Calculated properties

compound; symmetry; system; theory; remark; result; experiment
chalcopyrite CdGeP2; I-42d; -; SCAN0; -; theoretical band gap 2.63 eV; band gap 1.8 eV (chalcopyrite, 298 K)
Ba2CaSb2; P-3m1; -; r²SCAN; without LO-TO splitting; highest zone-center phonon 132 cm⁻¹; -
CrCo4Ga3; P4/mmm; pressurized to 4 GPa; HSE; -; "density of states within about 0.2 eV of the Fermi level 0.320 states/eV per atom; spin polarisation near the Fermi level -4.83 %; largest spin moment on one atom 1.928 μB"; -
MgCuAs; I4_1md; -; MACE-MPA-0 (machine-learned potential); without LO-TO splitting; highest zone-center phonon 253 cm⁻¹; -